Within binary-encounter-Bethe (BEB) theory on G0W0 levels//ωB97X-D3(BJ), gaseous AsH2(CF3) (name: (trifluoromethyl)arsine) (remark: this method missed its lab check) is found to have a peak total electron-impact ionization cross section of 9.16 Å².

Within binary-encounter-Bethe (BEB) theory on G0W0 levels//ωB97X-D3(BJ), gaseous As(tBu)Cl2 (name: (tert-butyl)dichloroarsine) (remark: this method missed its lab check) is found to have a peak total electron-impact ionization cross section of 22.4 Å².